Crystal  Space group  Case  Functional  Remark  Substitution energy E_sub [eV]
Fe3Ge  Fm-3m  Ag substituting for Ge, 1 in 8  r²SCAN  -  1.81
K3NaAu2Sb2  Pm  Pb substituting for Au, 1 in 8  r²SCAN  doubtful  1.13
δ-AuSn  -  Na(Sn), site fraction 1/16  r²SCAN+SOC  doubtful  -0.45
cubic Cs2AgBiBr6  -  Mg(Bi), site fraction 1/4  BLYP+D3  doubtful: it includes the strain energy of another functional's geometry  -1.09
Pd20Te7  R-3, #148  Br(Te) (12-fold site), site fraction 1/14  vdW-DF2  doubtful: it includes the strain energy of another functional's geometry  0.46
Sn2TiO4  P42/mbc, #135  Te(Ti), site fraction 1/4  GGA-PBEsol  -  7.15
Zr5Pb3As  P63/mcm, #193  Sb(As), site fraction 1/4  AM05  doubtful: it includes the strain energy of another functional's geometry  1.41
AgSbS  Pnma, #62  O(S), site fraction 1/8  PBEsol+D3(BJ)  doubtful: it includes the strain energy of another functional's geometry  -0.34
TiV3O8  P1, #1  Al(V) (site 1 of 3), site fraction 1/9  GGA-PBEsol  doubtful: it relaxed to a cell whose proportions differ from the given one's by over 8%  -1.30
Pt2CuAl  P4/mmm, #123  In(Pt), site fraction 1/16  GGA-PBEsol  -  1.65
TiHf2NbTe8  P1, #1  Br(Te) (site 8 of 8), site fraction 1/16  r²SCAN+D3(BJ)  -  -0.67
ordered GeSe0.25Te0.75  Pm, #6  Sb(Se), site fraction 1/4  SCAN  doubtful: it includes the strain energy of another functional's geometry  0.93
Ni10Sn3  P63/m  Sb substituting for Sn, 1 in 6  GGA-PBEsol  -  0.09
InAl3P2Sb2  Cmm2  Se substituting for Sb, 1 in 8  PET-OMAD-S+D3(BJ) (machine-learned potential)  -  -1.18
Hf3Fe2In3  P31m, #157  Ga(In), site fraction 1/9  PET-OMat-S (machine-learned potential)  -  -0.43
L12 FePt3  Pm-3m  Zr substituting for Fe, 1 in 8  TM  not the ground state; doubtful: it includes the strain energy of another functional's geometry  -3.12
Sr2Rh4AgSb3  P-4m2, #115  Pd(Rh) (site 1 of 3), site fraction 1/16  optB88-vdW  doubtful: it includes the strain energy of another functional's geometry  -0.25
GeAs2Te4  R-3m, #166  Cu(Ge), site fraction 1/4  SevenNet-0 (machine-learned potential)  doubtful: it includes the strain energy of another functional's geometry  0.34
AuCuSn2  P1, #1  Ge(Sn) (site 3 of 6), site fraction 1/12  HSE  -  0.52
Sr3Cu4Al2  C2/m, #12  Ba(Sr) (15-fold site), site fraction 1/9  AM05  doubtful: it includes the strain energy of another functional's geometry  0.23
monoclinic Cu2SiS3  -  Bi(Si), site fraction 1/6  PBEsol+D3  doubtful: it includes the strain energy of another functional's geometry  2.12
bixbyite In2O3  Ia-3  Ni substituting for In (site 1 of 2), 1 in 16  r²SCAN  doubtful  3.26
Cu3Au-type Pd3Sn  -  Rh(Sn), site fraction 1/8  r²SCAN  -  2.83
FeNi5P  P4/mmm, #123  Mn(Fe), site fraction 1/4  r²SCAN+rVV10  doubtful: it includes the strain energy of another functional's geometry  -0.49
PdSnSe3  -  Bi substituting for Se (next to 3 Pd) in a sheet, 1 in 12  PET-OMat-S (machine-learned potential)  -  0.33
YSc3In2N6  P3m1, #156  O(N) (site 1 of 6), site fraction 1/24  HSE  doubtful: it includes the strain energy of another functional's geometry  -2.79
BaTi2HfO6  Pmn21  Y substituting for Ba, 1 in 4  SevenNet-0+D3(BJ) (machine-learned potential)  -  -0.47
ZrSiC2  P3m1, #156  Ta(Zr), site fraction 1/9  GGA-PBEsol  doubtful  0.40
Cu2Cr3TaS8  R-3m, #166  Cd(Cr), site fraction 1/6  HSE  not the ground state; doubtful: it includes the strain energy of another functional's geometry  2.67
CrNi3  P4/mmm, #123  Pt(Ni) (next to 12 Ni), site fraction 1/27  DFT-LDA  doubtful: it includes the strain energy of another functional's geometry  -0.16
eta-Ti4Ni2O  -  Mn(Ni), site fraction 1/8  r²SCAN  -  0.69
LiNbO3-type ZnGeO3  R3c, #161  Sn(Ge), site fraction 1/8  r²SCAN+D3(BJ)-ATM  -  0.02